Simulation summary

At the rev-vdW-DF2 level, InO(NO$_{3}$) in Pcca shows a ρ$_{calc}$ of 4.07 g/cc and an E$_{hull}$ (compound itself excluded from the hull) of 14 meV per atom.

At the optB86b-vdW level, BaCdSi in P4/nmm shows an E$_{form}$ of -0.37 eV per atom.

At the r2SCAN+U level, Ni$_{7}$MnO$_{8}$ in Fm$\bar{3}$m shows a compression modulus of 205 GPa.

According to r2SCAN+rVV10, NaBiTeS in R3m has an E$_{form}$ of -0.75 eV per atom.

At the HSE level, BeCdSn2P4 in I-4 shows a cell volume per atom of 22.4 Å3/atom.

According to r2SCAN+U, Fe$_{2}$VO$_{4}$(AsO$_{4}$) in Pmmn has a compression modulus of 97 GPa.

At the r²SCAN level, Y$_{3}$Pt in Pnma shows a net spin moment of 0.15 Bohr magnetons per atom.

According to r²SCAN, YGeO in P4/nmm has an E$_{form}$ of -2.33 eV per atom.

According to r2SCAN+U, at the ground state's structure, CaGd$_{2}$Al$_{4}$SiO$_{12}$ in I4$_{1}$/acd has an estimated energy of the trivalent cerium 5d state below the bottom of the conduction band of 0.55 eV.

At the r²SCAN level, Zr$_{13}$Nb$_{6}$C$_{18}$O$_{2}$ in R$\bar{3}$m shows a cell volume per atom of 12.4 Å3/atom.

At the GGA-PBEsol level, Ti$_{4}$GaGe$_{3}$Sb$_{3}$Te in P$\bar{4}$m2 shows a net spin moment of 0.00 Bohr magnetons per atom.

According to r²SCAN, the (010) surface of BeB2 in Cmcm has an E$_{vac}$ − E$_{F}$ of 3.88 eV.

At the r²SCAN level, ZrSn3O8 in P-421m shows an E$_{form}$ of -2.31 eV per atom.

According to r²SCAN, a neutral vacancy on the S sublattice in Ba$_{2}$Cu$_{2}$HfS$_{5}$ in C2/m (S-rich) has a formation enthalpy of 3.49 eV.

At the HSE level, La2InSbN2 in R3m shows a cell volume per atom of 23.9 Å3/atom.

At the the study of adsorption in HSE06 (starting from r2SCAN+rVV10's structures) level, the (120) facet of ordered Hg$_{0.25}$Zn$_{0.75}$Te in Pmn2$_{1}$ shows a CO adsorption energy (HSE06) of -0.14 eV.